When cobalt aluminide (space group Pm-3m) (shear plane (110), shear direction [001], constant isotropic confining pressure 4 GPa, all other stresses relaxed, stress and strain zeroed after pressurization) is calculated with r2SCAN meta-GGA (remark: run without spin, though a magnetic state lies lower at the highest stress), the distance between the Co-Al neighbours that the load stretches most (at 17.5% shear strain) is 2.688 Å, the distance between the Co-Al neighbours that the load stretches most (at 21% shear strain) is 2.750 Å, the distance between the Co-Al neighbours that the load stretches most (at 24.5% shear strain) is 2.812 Å, the distance between the Co-Al neighbours that the load stretches most (at 28% shear strain) is 2.876 Å, the distance between the Co-Al neighbours that the load stretches most (at 31.5% shear strain) is 2.940 Å and the distance between the Co-Al neighbours that the load stretches most (at 35% shear strain) is 3.003 Å.